Computed values

2H-MoTe2 [P63/mmc], scheme: MBD-FI, parts: layers by the tool for HSE06 with many-body dispersion => exfoliation energy in HSE06 without a dispersion term -0.9 meV/Å²
CuZn2GaTe4 (copper zinc gallium telluride) [P222_1], (210) facet by r2SCAN meta-GGA => ionization potential 4.95 eV